According to PBE, the tetragonal VTaC2(110) surface in P4/mmm (6.5 Å thick) has a mean distance to the nearest neighbour of 2.098 Å, a distance between the film's outermost nuclei of 4.498 Å and a shortest distance between two atoms of 1.980 Å.
At the PBEsol level, a 2D form of ordered MgBr0.5Cl1.5 shows an ionization potential of 6.6 eV.
According to PBE+D3(BJ), a neutral indium-site vacancy (site 3 of 4) in trigonal In4GaAlN6 in P3m1 (supercell size: 36 atoms) (remark: doubtful: the moment doesn't fit the electron count, so bands are partly filled on this k-mesh) has a net spin moment of the cell of 2.019 μB and a largest spin moment on one atom of 0.471 μB.
At the PBEsol+D3 level, the trigonal ordered In0.5Ga0.5Sb(11-20) surface in P3m1 (4.5 Å thick) shows an electron affinity of 3.6 eV.
At the PBEsol level, a neutral fluorine-site vacancy (5-fold site) in Suzuki phase Li6MgF8 (supercell size: 30 atoms) shows a net spin moment of the cell of 1 μB and a largest spin moment on one atom of 0.032 μB.
According to LDA, the (010) surface of InScAl2O6 in P21/c (10.3 Å film) has a computed band gap of 1.6 eV.
According to PBEsol, the orthorhombic TiVGe2Si2(110) surface in F222 (8.4 Å thick) has a density of states within about 0.2 eV of the Fermi level of 0.792 states/eV per atom.
Measurements on bulk ZnSe0.5Te0.5 (alloy, F-43m) find a band gap of 2.12 eV. At the HSE06@PBE level, the orthorhombic ordered ZnSe0.5Te0.5(100) surface in Pmn21 (4.1 Å thick) shows a computed smallest direct gap of 3.623 eV.